Crystal	Theory	Minimum bond length from adsorbed-species titanium to surface nitrogen [angstrom]	Minimum Ti-Ti bond length between adsorbate and surface [angstrom]	Intra-adsorbate Ti–F bond length [angstrom]
TiF adsorbate on the N/Ti-terminated TiN(100) facet	rev-vdW-DF2	2.06	2.50	1.82